First-principles data

We ran r²SCAN on tetragonal Ga2Pt8As (P4/mmm) (remark: metallic, and in good metals electrons carry most of the heat) and found that its K/G is 2.99, its longitudinal sound velocity is 4.33 km/s, its transverse elastic wave velocity v_t is 2.08 km/s, its average sound velocity is 2.34 km/s, its Debye temperature T_D is 280 K and its κ_L,min is 0.76 W/m·K.